Be2SnSiAs4 [I-4]; r2SCAN with spin-orbit coupling; linear coefficient of the conduction edge's spin splitting in r2SCAN: 0.09 eV Å; share of Rashba's pattern in the conduction edge's spins in r2SCAN: 0.00 %; share of the conduction edge's spins on one axis in r2SCAN: 50 %; overall share of the conduction edge's spins on one axis in r2SCAN: 50 %; valley splitting of the valence edge in r2SCAN: 0.000 meV